- InGaZnO4 (amorphous, quench rate = 3 K/ps), O atom (bonded to 3 In and 1 Ga; 3.33 Å from the defect) at interstitial H (charge +1; as a hydroxyl; nearest metals Ga at 2.5 Å, Ga at 2.5 Å, In at 2.7 Å, In at 2.7 Å and In at 3.0 Å): DFT (r2SCAN) (remark: not checked against measurements; a learned potential made the glass; without the cell's charged background, about 0.2 eV higher per unit of positive charge; with the core hole its sign may differ) initial-state O 1s binding-energy shift (relative to its element's mean in the defect-free film) 0.33 eV, initial-state O 1s binding-energy shift (relative to the same atom without the defect) 0.03 eV
- glassy Ga2O3, O atom (bonded to 3 Ga; 2.72 Å from the defect) at interstitial H (charge +1; as a hydroxyl; nearest metals Ga at 2.4 Å, Ga at 2.6 Å, Ga at 2.6 Å, Ga at 3.1 Å and Ga at 3.4 Å): DFT (r2SCAN) (remark: not checked against measurements; a learned potential made the glass; includes a lasting rearrangement of the glass; without the cell's charged background, about 0.2 eV higher per unit of positive charge; with the core hole its sign may differ) initial-state O 1s binding-energy shift (relative to its element's mean in the defect-free film) 0.25 eV, initial-state O 1s binding-energy shift (relative to the same atom without the defect) 0.12 eV
- amorphous In2O3, O atom (bonded to 4 In; 3.51 Å from the defect) at interstitial H (charge -1; as a hydroxyl; nearest metals In at 2.7 Å, In at 2.9 Å, In at 2.9 Å, In at 3.0 Å and In at 3.2 Å): DFT (r2SCAN) (remark: not checked against measurements; a learned potential made the glass; the structure isn't a minimum in HSE06; it may ionize in a larger cell; metals trap two of the electrons, and in HSE06 such forms are almost never as stable as charge +1; includes a lasting rearrangement of the glass; without the cell's charged background, about 0.2 eV higher per unit of positive charge; with the core hole its sign may differ) initial-state O 1s binding-energy shift (relative to its element's mean in the defect-free film) 0.07 eV, initial-state O 1s binding-energy shift (relative to the same atom without the defect) -0.05 eV
- a-In-Ga-O (cation ratio In:Ga = 1:1), O atom (bonded to 2 In and 1 Ga; 3.00 Å from the defect) at interstitial H (charge -1; as a hydroxyl; nearest metals Ga at 2.5 Å, Ga at 2.5 Å, Ga at 2.5 Å, In at 2.5 Å and Ga at 3.1 Å): DFT (r2SCAN) (remark: not checked against measurements; a learned potential made the glass; metals trap two of the electrons, and in HSE06 such forms are almost never as stable as charge +1; includes a lasting rearrangement of the glass; without the cell's charged background, about 0.2 eV higher per unit of positive charge; with the core hole its sign may differ) initial-state O 1s binding-energy shift (relative to its element's mean in the defect-free film) -0.49 eV, initial-state O 1s binding-energy shift (relative to the same atom without the defect) -0.05 eV